| Compound | Symmetry | Case | Theory | Remark | Result |
|---|---|---|---|---|---|
| acetylacetone (enol) adsorbed on bare In0.5Ga0.5As(110) | - | coverage 0.69 per nm², intact | ωB97M-V//r2SCAN+rVV10 | the same calculation in r2SCAN+rVV10 missed its lab check; the alloy is an ordered stand-in | adsorption energy (negative if bound) -1.17 eV |
| clean Ru(0001) surface | - | O atom (bonded to O, and to 2 Ru of the surface) of intact adsorbed O2, areal coverage of 0.99 per square nanometer | PBEsol ΔSCF on r2SCAN+rVV10 geometries | at best metastable, as a reacted form is lower | E<sub>B</sub>(O 1s) (E<sub>F</sub> = 0, calibrated to one experimental line) 531.33 eV |
| dehydrated a-SiO<sub>2</sub> (strained, exposed Si sites, 1.4 free OH nm⁻²) | - | C atom (in C4H10O3P; bonded to 3 H and C) of reacted BuPO3H2 (split into C4H10O3P (on Si) and H (on O)), areal coverage of 0.69 per square nanometer | HSE06 ΔSCF on r2SCAN+rVV10 geometries | not checked against measurements; one small patch, and a learned potential made the glass; the surface is metastable, as it has a lower form; other products may be lower | core-level C 1s binding-energy shift (relative to C bonded to 3 H and C in gaseous BuPO3H2) -0.21 eV |
| HfO2/nitrided SiO2 on Si(001) | - | model's 4 O atoms bonded to two Si and one Hf in the amorphous SiO2 on the channel's upper face in a stack | PBEsol on HSE06 geometries | atoms' shifts narrowly missed their lab check; one small model of the interface | average initial-state O 1s core-level shift relative to the mean binding energy inside the amorphous SiO<sub>2</sub> on the top surface of the channel 0.92 eV; lowest initial-state O 1s chemical shift referenced to the average binding energy in the interior of the amorphous SiO<sub>2</sub> on the upper channel surface 0.44 eV; highest O 1s binding energy shift neglecting final-state effects, measured from the average line inside the amorphous SiO<sub>2</sub> atop the channel 1.45 eV |
| GaN (space group P6_3mc) doped with 6.1×10²⁰ cm⁻³ of Mg replacing 1.39% of the Ga atoms | - | periodic dopants in the neutral charge state, lattice vectors of the r2SCAN-relaxed undoped host, spin-orbit effects omitted | DFT-r2SCAN | not checked against measurements | energy of the VBM above the Fermi level for the undoped host at the same hole concentration, assuming rigid bands 0.103 eV; g(E<sub>F</sub>) of the undoped host in the rigid-band model at equal hole concentration 9.5e+21 per eV per cm³ |
| hydrogen-assisted abstraction MoCl<sub>5</sub>* + H* → MoCl<sub>4</sub>* + HCl* on Mo(110) precovered with 10.7 H per nm² | - | lateral cell area: 1.12 nm² | harmonic transition-state theory on r2SCAN+rVV10//rev-vdW-DF2 | the same calculation in rev-vdW-DF2 missed its lab check on clean surfaces' barriers; the layer rearranges into a higher form than its reference, and a lower one may exist; an adsorbed state may be short-lived; it may split as it lands; a ligand has nearly left the adsorbed molecule; only an estimate, as no saddle converged; may be too fast, as any rise to the separated fragments isn't counted | log10 of the forward reaction rate per site in s⁻¹ at unit coverages and 200 °C -7.9; log10 of the forward reaction rate per site in s⁻¹ at unit coverages and 300 °C -4.2; log10 of the forward reaction rate per site in s⁻¹ at unit coverages and 400 °C -1.6 |
| surface reaction PO* → O* + P* on the Si-terminated MnP-type RhSi(011) surface (axes b < a < c) | - | - | rev-vdW-DF2 | this method missed its lab check | activation barrier relative to the adsorbed reactant 1.05 eV |
| first intermediate in the aqueous cleavage of the Al-O bond of Al(OH)2(H2O)-OSi(OH)3 (a cluster model of a silicate of Al) by F⁻ | - | 3 further explicit waters, etchant at 1 mol/L, a path on which the metal first binds the new group; at this point: with the bond whole and a new group other than water on the metal | ωB97M-V/SMD//B3LYP-D4 | - | Wiberg bond order (WBO) of the aluminum–oxygen bond to the leaving group 0.58; q<sub>IAO</sub>(central Al) 1.57 e; charge of the departing O atom in the intrinsic atomic orbital basis -1.07 e; Al-F Wiberg bond order (new bond) 0.55 |
| elementary step CH<sub>3</sub>CCH<sub>2</sub>* → CH<sub>2</sub>CCH<sub>2</sub>* + H* on β-Mo<sub>2</sub>N(001) (Mo/N termination) | - | - | RPBE//rev-vdW-DF2 | not checked against measurements | ΔE<sub>rxn</sub> (species adsorbed separately) -0.33 eV |
| copper (Cu) | Fm-3m | Fe solute atom at an Cu lattice site, coherent TB on (111), | PBEsol on r2SCAN geometries | not checked against measurements | ΔE<sub>seg</sub> (site adjacent to the fault plane, nearest position, negative = segregation favored) 0.049 eV; segregation energy at the lowest-energy site near the fault (negative = bound) -0.003 eV |
| fluorinated monoclinic ZrO2(001), with 7.5 bridging F per nm², after adsorbing 3.7 HF per nm² | - | reaction HF(g) → HF(surface, split or whole), 1.07 nm² cell | rev-vdW-DF2//r2SCAN+rVV10 | not checked against measurements | ΔE<sub>r</sub> averaged over coverage from 0 to this value -1.36 eV; average ΔE of reaction over the coverage range from 1.9 per nm² to the present coverage -1.32 eV |
| gas-phase dissociative ionization e⁻ + SnMe3F → SnMe3⁺ + F + 2 e⁻ | - | - | B2GP-PLYP-D3(BJ)//ωB97X-D3(BJ) | not checked against measurements | thermochemical threshold at 0 K 11.59 eV |
| amorphous Al<sub>2</sub>O<sub>3</sub> with 7.2 OH/nm² | - | reaction HfCl4 → HfCl3* + Cl*, 1.11 nm² slab cell, gas phase at 10 Pa | transition-state theory on r2SCAN+rVV10 | this method missed its lab check on sticking probabilities; includes a surface proton's move; one patch of a glass that a learned potential made; other bonds change too; the slab has a lower form | log10 of the frequency factor for reaction of the adsorbed molecule in s⁻¹ at 250 °C 12.7; log10(k/s⁻¹) from the adsorbed state at 250 °C 11.0 |
| amorphous Si<sub>3</sub>N<sub>4</sub> with surface densities of 4.3 NH<sub>2</sub> and 4.3 NH per nm² | - | reaction N-H* + Si2Cl6 → N-SiCl3* + SiHCl3, 1.16 nm² slab cell, gas phase at 10 Pa | transition-state theory on HSE06-D3(BJ)//r2SCAN+rVV10 | r2SCAN+rVV10 missed its lab check on sticking probabilities; a higher saddle may lie on the way; includes a surface proton's move; its edge-sharing tetrahedra may be unusually reactive; one patch of a glass that a learned potential made; the slab has a lower form; with estimated vibrations | log10(k/s⁻¹) from the adsorbed state at 250 °C 4.8 |
| ZnO (hexagonal, P63mc) with 6.25% La occupancy on the Zn site (2.6×10²¹ cm⁻³) | - | periodic dopants in the neutral charge state, lattice vectors of the r2SCAN-relaxed undoped host, spin-orbit effects omitted | DFT-r2SCAN | the same calculation in HSE06 missed its lab check | m*<sub>e</sub>,opt 0.589 m₀; unscreened plasma frequency 2.49 eV |
| BN(ads) on CoSi<sub>2</sub>(111) with Si termination | - | - | optB88-vdW//rev-vdW-DF2 | the same calculation in rev-vdW-DF2 missed its lab check | formation energy (gas-phase references: BH<sub>3</sub>, NH<sub>3</sub>, H<sub>2</sub>) -0.45 eV |
| monoclinic hafnium(IV) oxide | P2<sub>1</sub>/c | substitutional Si impurity at the Hf site, lowest-energy configuration for each charge state | DFT-HSE06 | not checked against measurements | trace of the relaxation volume tensor for q = -1, E<sub>F</sub> at the VBM 3.9 Å^3; relaxation volume in charge state -1 with the Fermi level at the conduction band minimum 3.9 Å^3 |
| wurtzite GaN with In on 8.33% of the cation sites | - | stress-free, one quasi-random Ga44In4N48 cell | DFT (LDA) | not checked against measurements | lattice parameter a 3.182 Å; lattice parameter c 5.183 Å |
| gaseous SnH3(tBu) | - | name: (tert-butyl)trihydridotin | ωB97M-V//ωB97X-D3(BJ) | - | weight of C-centered 2p orbitals in the vertical-ionization hole orbital 49 %; weight of H-centered 1s orbitals in the vertical-ionization hole orbital 24 %; weight of Sn-centered 5p orbitals in the vertical-ionization hole orbital 22 %; r<sub>rms</sub> (ionized orbital, vertical ionization) 2.0 Å |
| HCl(a) → Cl(a) + H(a) on the Rh(111) surface predosed with nitrogen to a coverage of 6.0 atoms/nm² | - | lateral cell area: 1.01 nm² | RPBE//rev-vdW-DF2 | not checked against measurements; the layer rearranges into a lower form than its reference; the layer has a lower arrangement that the search missed | ΔE<sub>rxn</sub> (species adsorbed separately) -0.48 eV |
| SiH2(NEt2)2 adsorbed on bare Si(100), with buckled dimers (p(2×2)) | - | non-dissociative adsorption, θ = 0.42 nm⁻² | HSE06-D3//r2SCAN+rVV10 | the same calculation in r2SCAN+rVV10 missed its lab check; partly dissociated, with a bond stretched by over 18%; at best metastable, as a reacted form is lower in r2SCAN+rVV10 | adsorption energy (negative if bound) -2.90 eV |
| rutile TiO<sub>2</sub> | - | (110) film clamped to the lattice of WO2, space group Imma, the ideal rutile cell's axes a ≤ b | DFT (LDA) | the same calculation in r2SCAN+rVV10 missed its lab check; r2SCAN+rVV10 missed a lab check of how strain shifts anatase's soft mode; undoped rutile TiO2 comes out much too soft | soft-mode frequency ω<sub>s</sub> in the a direction 202 cm^-1; soft-mode frequency ω<sub>s</sub> in the b direction 202 cm^-1; polar soft-mode frequency ω<sub>SM</sub> along c 147 cm^-1; relative contribution of the soft mode to the lattice dielectric constant along a 0.57; ratio of the soft-mode dielectric strength to the ionic permittivity along b 0.57; soft-mode share of the c-axis lattice permittivity 0.14 |
| diamond-cubic germanium | - | P-vacancy complex, at the measured lattice, charge -1, atom: Ge with 1 P at 2.38 Å and 3 Ge at 2.45 to 2.48 Å, 2.4 Å from the defect | DFT-r2SCAN | the ground state's spin is unsure | ground-state Bader charge of Ge 0.16 e; Δq<sub>Bader</sub>(Ge) relative to the pristine bulk 0.16 e |
| bare AlN (10-10) substrate | - | C atom (in C5H7O2; bonded to H and 2 C) of reacted acetylacetone (enol) (split into C5H7O2 (on Al and N) and H (on N)), areal coverage of 1.08 per square nanometer | r2SCAN ΔSCF on r2SCAN+rVV10 geometries | not checked against measurements; other products may be lower | ΔBE(C 1s) vs. C bonded to H and 2 C in Hacac(g) -2.02 eV; initial-state part of the C 1s shift (relative to C bonded to H and 2 C in gaseous Hacac) -0.60 eV; final-state (screening) part of the C 1s shift (relative to C bonded to H and 2 C in gaseous Hacac) -1.42 eV |